Simulation summary

At the level of a mean-field microkinetic model on optB88-vdW//rev-vdW-DF2 (worse than guessing on published processes), thermal ALD of Cu on Cu(111) from Cu(hfac)2, then (CH3)2NNH2 (doses: 10 Pa for 2 s then 100 Pa for 10 s, with 5 s purges, hfac: hexafluoroacetylacetonate) (remark: this model missed its lab check; the precursor already loosens a ligand as it lands; the model has no sink for the precursor's carbon, so any that stays limits growth; no growth of Cu, with solid C favoured; that may be false, as this functional puts deposition too far uphill; not yet steady) shows a net Cu deposition per ALD cycle at 200 °C of 0.018 atoms/nm² and a net Cu deposition per ALD cycle at 400 °C of 0.00 atoms/nm².